Calculated properties

Formula  Case  Method  Height of Ge above the clean surface's top atoms [Å]  Displacement of Ge from the lattice site [Å]  Distance from Ge to the nearest Si [Å]  Distance from Ge to the nearest Ti [Å]  Bader charge of Ge [e]  Largest displacement of a host atom [Å]
Ge substituting for one Ti atom in the outermost layer of the Si/Ti-terminated C54-TiSi₂(131) surface  indices refer to a cell with a < b < c  rev-vdW-DF2  -0.06  0.08  2.65  3.10  -0.09  0.25